First-principles data

- interstitial hydrogen in a monoclinic ZrO2(010) stack between TiN(001) electrodes, enriched by 5.5 O per nm², 2.0 Å from the electrode's outer plane at interface 1, 9.2×10¹³ per cm²: DFT-HSE06 (remark: one site in one model; only its sign was checked against measurements) shift of the metal/oxide barrier for electrons (positive toward higher effective work function) -0.11 eV
- O vacancy with 2 added F atoms near the amorphous HfO2/amorphous InGaZn4O7 interface, 2.7 Å into the amorphous InGaZn4O7 from interface 1: HISS (remark: one site in one model; shallow levels aren't counted; includes a wider rearrangement of the stack) thermodynamically stable charge state for all Fermi levels in the gap of amorphous InGaZn4O7 0.00 e
- SiHF adsorbed on Ru(0001): r²SCAN+rVV10//rev-vdW-DF2 (remark: the same calculation in rev-vdW-DF2 missed its lab check; a bond is so stretched that an adsorbate may be little more than its pieces; some starts fell apart, so it may be short-lived) formation energy E_f with respect to gaseous HF, SiH4 and H2 -3.47 eV
- gaseous Ir(hfac)(CO), name: carbonyl(hexafluoroacetylacetonato)iridium: binary-encounter-Bethe (BEB) theory on Hartree-Fock orbitals with an ωB97M-V threshold (remark: not checked against measurements; Hartree-Fock's electronic state may differ from DFT's) rate coefficient for ionization by electron impact (Maxwell–Boltzmann distribution, k_BT_e = 2 eV) 4.7e-16 m³/s, rate coefficient for ionization by electron impact (Maxwell–Boltzmann distribution, k_BT_e = 3 eV) 3.3e-15 m³/s, rate coefficient for ionization by electron impact (Maxwell–Boltzmann distribution, k_BT_e = 5 eV) 2.1e-14 m³/s, rate coefficient for ionization by electron impact (Maxwell–Boltzmann distribution, k_BT_e = 10 eV) 1.2e-13 m³/s
- adsorbate-free rutile-type TiO2(110), reaction Ti(CF3COO)3* + CF3COOH(g) → Ti(CF3COO)4* + H* (on O) at a top Ti atom (originally bonded to 5 O), 1.15 nm² cell: rev-vdW-DF2//r²SCAN+rVV10 (remark: not checked against measurements; a state may be metastable; crowded by its periodic images; sensitive to the slab's thickness) reaction energy ΔE for taking up the ligand -0.89 eV
- amorphous In-Ga-O with In:Ga = 3:1, O atom (bonded to 3 In and 1 Ga at 2.09 to 2.24 Å), defect-free, quenched sample 3: LAK on r²SCAN geometries (remark: such values missed their lab check; a learned potential made the glass; the sign means little, as η is near 1) ¹⁷O QCC (C_Q) -1.70 MHz
- reaction CCHCHC* + O* → CCHCC* + OH* on the Rh(211) surface: optB88-vdW//rev-vdW-DF2 (remark: not checked against measurements) surface reaction energy ΔE, each adsorbate in its own cell 0.57 eV
- the gas-phase silylation Nb(CH3O)5 + SiH4 → Nb(CH3O)4(SiH3) + CH3OH: r²SCAN-D4//ωB97X-D3(BJ) (remark: not checked against measurements) ΔH_rxn at 298 K 121.1 kJ/mol
- InGaZnO4 in a low-density amorphous state at 5.24 g/cm³, O atom (neighbours Ga at 1.81 Å (which has 4 O), Ga at 1.89 Å (4 O), In at 2.18 Å (6 O); 2.69 Å from the defect) at an O vacancy (charge +1; the missing O was bonded to 2 Ga and 1 Zn; nearest metals Ga at 1.8 Å, Ga at 1.8 Å, Zn at 2.2 Å, Ga at 3.2 Å and In at 3.4 Å): LAK on r²SCAN geometries (remark: a learned potential made the glass; this form is never the stable one in HSE06) s-channel spin population in the atom's projector augmented-wave sphere 0.006 electrons, p component of the local spin magnetization in the PAW sphere 0.062 electrons
- amorphous multicomponent oxide with In, Ga and Zn cations in a mole ratio of 3:1:1, 12 O atoms (those within 4 Å of the defect) at an O vacancy holding one H (charge +1; as H on metal; the missing O was bonded to 3 In; nearest metals In at 2.0 Å, In at 2.1 Å, In at 2.2 Å, In at 3.2 Å and Ga at 3.6 Å): DFT-r2SCAN (remark: not checked against measurements; a learned potential made the glass; without the cell's charged background, about 0.2 eV higher per unit of positive charge) average initial-state O 1s BE shift vs. the same atoms in the defect-free cell 0.15 eV
- SiC in P6_3mc, hexagonal, 4H polytype, in compression along [2-1-10], other stresses relaxed: DFT-r2SCAN lateral strain in the [0001] direction at 12% axial compression 0.7 %, lateral strain in the [0001] direction at 14% axial compression 0.7 %, lateral strain in the [0001] direction at 16% axial compression 0.8 %
- gas-phase reaction SbH2(NEt2) → SbH + HNEt2: PBE0-D3(BJ) (remark: not checked against measurements) enthalpy of reaction at 298 K 67.5 kJ/mol, reaction entropy at 298 K and 1 bar 145 J/(mol K)
- MoS2 (6 ML, layer sequence AbA BcB AbA BcB AbA BcB), sites lettered from the bottom, anions in capitals: HSE06 on r²SCAN+rVV10 geometries (remark: not checked against measurements) mean on-site electrostatic potential of layer 2 with respect to that of layer 1 (layers labeled from the bottom) -42.0 mV, mean on-site electrostatic potential of layer 3 with respect to that of layer 2 (layers labeled from the bottom) 50.0 mV, mean on-site electrostatic potential of layer 4 with respect to that of layer 3 (layers labeled from the bottom) -50.0 mV, mean on-site electrostatic potential of layer 5 with respect to that of layer 4 (layers labeled from the bottom) 49.3 mV, mean on-site electrostatic potential of layer 6 with respect to that of layer 5 (layers labeled from the bottom) -55.6 mV
- atomic H adsorbed on Al-terminated θ-CuAl2(001) precovered with 4.8 N(CH3)2 per nm², 1.46 nm² cell: r²SCAN+rVV10//rev-vdW-DF2 (remark: the same calculation in rev-vdW-DF2 missed its lab check on clean surfaces; the surface itself rearranges; the search may have missed a lower arrangement of the layer) E_form (ref. H2(g)) -0.04 eV, coverage-induced change in adsorption energy from the clean surface (positive if weaker) 0.04 eV
- bare β-Si3N4(0001), Hf atom (in Cl3Hf; bonded to 3 Cl, and to 3 N of the surface) of the adsorbed product of the step HfCl4 → HfCl3* + Cl*, coverage 0.67 per nm²: r²SCAN ΔSCF on r²SCAN+rVV10 geometries (remark: its lab check passed, but had no case like this; the surface is metastable, as it has a lower form; its calibration, in a metal, may not carry over; the product may have lower forms; less sure, as electrons probably drifted into a level that the hole pulls down; less sure for a transition metal in a compound) Hf 4f7/2 binding energy (referenced to the vacuum level of the adsorbate-free surface, calibrated to one measured line) 22.86 eV
- the gas-phase ion-pair formation e⁻ + ZnCl(NEtMe) → Zn(NEtMe)⁺ + Cl⁻ + e⁻: B2GP-PLYP-D3(BJ)//ωB97X-D3(BJ) (remark: not checked against measurements) thermodynamic energy threshold E_thr at 0 K 8.23 eV
- the aqueous cleavage of the Si-O bond of Si(NHSiH3)(OSiH3)(OH)-OSiH3 (a cluster model of silicon oxynitride) by HF with H3O⁺, 3 further explicit waters, etchant at 1 mol/L, its parts already together, associative path: ωB97M-V/SMD//B3LYP-D4 (remark: this method missed its lab check) Gibbs free energy of association of the separated reactants into the reactant complex at 25 °C 19.0 kJ/mol, G(TS1) − G(separated reactants) for Si–F bond formation with H transfer at 25 °C 29.5 kJ/mol, relative Gibbs energy of the intermediate adduct (25 °C, separated reactants taken as zero) -8.7 kJ/mol, ΔG(separated reactants → TS2) for Si–O bond cleavage with transfer of hydrogen at 25 °C 30.7 kJ/mol, free energy of the product complex with respect to the isolated reactants at 25 °C 12.8 kJ/mol
- tetragonal (P42/nmc) HfO2 with Ba on 3.12% of the cation sites and compensating vacancies on 1.56% of the O sites, clamped to the polar phase's (111) plane at +1% biaxial strain, in its own lowest orientation, one quasi-random Hf31BaO63 cell: DFT-r2SCAN (remark: not checked against measurements; the tetragonal cell is distorted, and is tetragonal only on average) short lattice constant of the pseudocubic cell 5.127 Å, intermediate pseudocubic lattice parameter 5.132 Å, largest of the three pseudocubic cell lengths 5.143 Å
- cubic In2O3, N substitutional on O (N(O)), charge -1, C1 symmetry, atom: the defect's N, with 4 In as neighbours: DFT-r2SCAN largest eigenvalue of the on-site force-constant matrix (all other atoms held fixed) 23.0 eV/Å², on-site force constant along the intermediate principal axis (all other atoms fixed) 14.3 eV/Å², on-site force constant along the softest direction (all other atoms fixed) 13.3 eV/Å²
- bare Mo(110), reaction SiMe2(nOct)(NMe2) → C12H28NSi* + H* (by C-H scission; SiMe2(nOct)(NMe2) = (dimethylamino)dimethyl(octyl)silane), 1.54 nm² cell: optB88-vdW//r²SCAN+rVV10 (remark: r2SCAN+rVV10 missed its lab check on barriers; crowded by its periodic images) reaction barrier from the adsorbed state 0.56 eV, apparent activation energy relative to the separated reactants -1.44 eV
- heavily As-doped 4H-SiC (P6_3mc) with 2.08% substitution on the C sublattice (1.0×10²¹ cm⁻³), periodic array of neutral dopants, site beside 4 Si (hexagonal), at the undoped r2SCAN lattice, site symmetry 3m, no spin-orbit coupling: HSE06 on r²SCAN geometries (remark: not checked against measurements; another form is close in energy, and other methods may prefer it; the Fermi level is uncertain) Fermi energy measured from the bottom of the conduction band 0.307 eV
- gas-phase dissociative ionization e⁻ + ZnEt(iPr) → ZnEt + iPr⁺ + 2 e⁻: PBE0-D3(BJ)//ωB97X-D3(BJ) (remark: not checked against measurements) thermodynamic energy threshold E_thr at 0 K 9.80 eV
- gaseous Nb(CH3CH(CH3)O)Cl4: ωB97X-D3(BJ) permanent electric dipole moment (μ) 4.62 D
- gas-phase dissociation Si(nPr)Cl → Si(nPr) + Cl: CCSD(T)//ωB97X-D3(BJ) (remark: not checked against measurements) ΔE_diss(0 K) 4.49 eV
- the transition state of the gas-phase reaction NH3 + SiH(OSiH3)3 → H2 + Si(NH2)(OSiH3)3, singlet path; second reactant: a molecular model of a hydride; surface modeled: silica: ωB97X-D3(BJ) length of the breaking H–N bond 1.13 Å, Mayer bond order of the breaking H–N bond 0.62, length of the breaking Si–H bond 2.14 Å, Mayer bond order of the breaking Si–H bond 0.28, forming H-H bond distance 1.29 Å, Mayer bond-order index for the developing H-H bond 0.38
- gas-phase bond fission of AsO2Cl yielding AsOCl + O: ωB97M-V//ωB97X-D3(BJ) (remark: not checked against measurements) ΔE_diss(0 K) 2.66 eV
- amorphous multicomponent oxide with In, Ga and Zn cations in a mole ratio of 3:1:2, Zn atom (bonded to 4 O at 1.91 to 2.26 Å), defect-free, quenched sample 3: DFT-r2SCAN (remark: such values missed their lab check; a learned potential made the glass) ⁶⁷Zn quadrupolar coupling constant C_Q 37.4 MHz, EFG asymmetry parameter η 0.48
- cleavage of the Ge–H bond in the SiGe cluster model GeH(SiH3)2–H by HF in aqueous solution, 3 further explicit waters, etchant at 1 mol/L, direct path with no adduct: r²SCAN-D4/SMD//B3LYP-D4 (remark: this method missed its lab check; ωB97M-V's barriers for Ge and SiGe are far above those from measured etch rates) ΔG‡ at 25 °C (maximum rise in G from the reactants or any prior minimum) 130.9 kJ/mol, log10 k (Eyring, per bond, k in s⁻¹, 25 °C, 1 M etchant) -10.1
- In single atom on a free-standing 1H-WSe2 monolayer with a single O-for-Se substitution in the top Se layer: r²SCAN+rVV10 (remark: not checked against measurements) permeation barrier through the sheet from the upper side, relative to the adsorption site where the atom lands 5.74 eV, through-sheet diffusion barrier from below, starting at the landing site 5.22 eV
- electron-impact ion-pair formation from gas-phase TaCl3(OH) yielding TaCl3⁺ and OH⁻: B2GP-PLYP-D3(BJ)//ωB97X-D3(BJ) (remark: not checked against measurements) thermodynamic energy threshold E_thr at 0 K 10.68 eV
- SiH3N(CH3)2 on the Ni/Si-terminated (111) surface of NiSi at an initial CH2CHCH2 coverage of 1.7 nm⁻², 1.16 nm² cell: r²SCAN+rVV10//rev-vdW-DF2 (remark: the same calculation in rev-vdW-DF2 missed its lab check on clean surfaces; an adsorbed state may be short-lived; it may split as it lands; it binds differently on the clean surface) coverage-induced change in adsorption energy from the clean surface (positive if weaker) 0.32 eV
- α-cristobalite SiO2(101) with 4.9 NH2 per nm², reaction NH2* + aniline → NHPh* + NH3, 1.63 nm² cell, gas at 10 Pa: transition-state theory on rev-vdW-DF2//r²SCAN+rVV10 (remark: this method missed its lab check on sticking probabilities; the slab has a lower form; the surface is metastable, as it has a lower form) log10 of the net rate per site in s⁻¹ at 150 °C, ignoring competing reactions -10.8, log10 of the net rate per site in s⁻¹ at 250 °C, ignoring competing reactions -9.0, log10 of the net rate per site in s⁻¹ at 350 °C, ignoring competing reactions -7.7, log10 of the net rate per site in s⁻¹ at 450 °C, ignoring competing reactions -6.8